Compound; Space group; System; expt.; Functional; Remark; γ_surf [J m⁻²]
CoAgAl2; P4mm; (110) surface, 6.8 Å film; -; GGA-PBEsol; -; 1.2
D022 titanium trialuminide; I4/mmm, #139; (100) slab, 5.7 Å thick; -; PET-OMAD-S (machine-learned potential); -; 1.9
aluminum nitride (AlN); F-43m, #216; (110) slab, 4.6 Å thick; -; r2SCAN+rVV10; doubtful: it includes the strain energy of another functional's geometry; 2.8
PbTe; Fm-3m; (110) surface, 9.0 Å film; -; RPBE; doubtful: it includes the strain energy of another functional's geometry; 0.2
lithium zirconium nitride (Li2ZrN2); P-3m1, #164; (10-11) slab, 7.5 Å thick; -; PET-OMAD-S (machine-learned potential); -; 2.1
SnSi2; I4/mmm, #139; (100) slab, 5.0 Å thick; -; GGA-PBE; doubtful: it includes the strain energy of another functional's geometry; 0.4
CsCl-type nickel monoaluminide; -; (110) slab, 10.2 Å thick; -; DFT-LDA; doubtful: it includes the strain energy of another functional's geometry; 2.1
Ag; Fm-3m; (001) surface, 6.2 Å film; Ag (Fm-3m): mean surface energy = 1.14 J/m² (crystal-vapor); GGA-PBE; -; 0.8
TiGe2O6; C2, #5; (001) slab, 5.8 Å thick; -; GGA-PBEsol; -; 1.5
caesium oxide (Cs2O); R-3m, #166; (11-20) slab, 4.3 Å thick; -; DFT-LDA; doubtful: it includes the strain energy of another functional's geometry; 0.2
WAlN2; P3m1; (11-20) surface, 8.9 Å film; -; MACE-MPA-0 (machine-learned potential); -; 1.4
calcium diazenide (CaN2); I4/mmm, #139; (100) slab, 7.1 Å thick; -; r2SCAN+D4; doubtful: it includes the strain energy of another functional's geometry; 0.8
B19 WIr; Pmma; (001) surface, 4.9 Å film; -; optB86b-vdW; doubtful: it includes the strain energy of another functional's geometry; 2.9
CuPt-type InGaAs2; -; (11-20) slab, 6.2 Å thick; -; GGA-PBE; doubtful: it includes the strain energy of another functional's geometry; 0.5
Ga2SbBi; R3m, #160; (11-20) slab, 6.7 Å thick; -; r²SCAN; -; 0.5
InAlO3; C2/m, #12; (001) slab, 11.7 Å thick; -; GGA-PBE; -; 1.4
YTi2S4I; P4/mmm; (101) surface, 4.1 Å film; -; GGA-PBEsol; -; 0.3
titanium orthosilicate (TiSiO4); C2/m, #12; (100) slab, 4.4 Å thick; -; GGA-PBEsol; -; 1.3
platinum diarsenide (PtAs2); C2/m, #12; (001) slab, 22.1 Å thick; -; GGA-PBEsol; -; 0.8
Li2NbBiO6; R-3; (11-20) surface, 5.2 Å film; -; vdW-DF-cx; doubtful: it includes the strain energy of another functional's geometry; 1.0
cotunnite-type calcium hydride; Pnma, #62; (010) slab, 3.5 Å thick; -; PET-MAD-S 1.6+D3(BJ) (machine-learned potential); -; 0.8
Ga2Al3Sb5; R3m; (11-20) surface, 8.8 Å film; -; SevenNet-0 (machine-learned potential); -; 0.4
ZnAg3; P6_3/mmc, #194; (0001) slab, 11.6 Å thick; -; DFT-LDA; doubtful: it includes the strain energy of another functional's geometry; 1.2
CuPt-ordered Ga2AsSb; -; (11-20) slab, 6.3 Å thick; -; PET-MAD-S 1.6 (machine-learned potential); -; 0.6